- CaCu3Rh4O12 in Im-3: DFT (r2SCAN) site-projected magnetic moment of Cu -0.07 μ_B, site-projected magnetic moment of Rh 0.16 μ_B, site-projected magnetic moment of O 0.03 μ_B
- Ta$_{2}$Se$_{3}$ in C2/m: r2SCAN+rVV10 average volume per atom 22.2 Å³/atom